- hexagonal K2ThSi3O9 (P63/m): r2SCAN calculated smallest valence-to-conduction band separation at the same k-point 5.27 eV, calculated band-gap energy (incl. SOC) 5.16 eV
- K3Sc3NpS8 (R-3m): HSE06 calculated smallest valence-to-conduction band separation at the same k-point 3.01 eV
- BaMgS2 (Pmmn): GW (G0W0 from r²SCAN) calculated smallest valence-to-conduction band separation at the same k-point 3.98 eV, quasi-particle pole strength at the valence band top 0.78, renormalisation factor Z at the conduction-band minimum 0.83, calculated band-gap energy (incl. SOC) 3.97 eV, calculated lowest direct bandgap including spin-orbit interaction 3.97 eV
- monoclinic C10H8CaCuO11 (C2/c): r²SCAN+rVV10 calculated smallest valence-to-conduction band separation at the same k-point 1.92 eV
- Cs3SrNi2F9 (P-3m1): HSE06 calculated smallest valence-to-conduction band separation at the same k-point 6.44 eV
- monoclinic potassium gold uranium telluride (K2Au2UTe4) (C2/m): r²SCAN+rVV10 calculated smallest valence-to-conduction band separation at the same k-point 0.39 eV, calculated band-gap energy (incl. SOC) 0.24 eV
- orthorhombic TaIBr3 (Immm): r²SCAN+rVV10 calculated smallest valence-to-conduction band separation at the same k-point 1.24 eV, calculated band-gap energy (incl. SOC) 1.16 eV
- SrCaCd2O4 (Cmmm): HSE06 calculated smallest valence-to-conduction band separation at the same k-point 1.54 eV, calculated band-gap energy (incl. SOC) 1.54 eV
- gibbsite aluminium hydroxide (P21/c): HSE06 calculated smallest valence-to-conduction band separation at the same k-point 7.32 eV, calculated band-gap energy (incl. SOC) 7.32 eV
- orthorhombic KCaNb2O6F (Imma): HSE06 calculated smallest valence-to-conduction band separation at the same k-point 4.76 eV, calculated band-gap energy (incl. SOC) 4.40 eV
- As2Se5 (Fdd2): HSE06 calculated smallest valence-to-conduction band separation at the same k-point 2.46 eV, calculated band-gap energy (incl. SOC) 2.35 eV
- MgCrBO4 (Pnma): HSE06 calculated smallest valence-to-conduction band separation at the same k-point 5.21 eV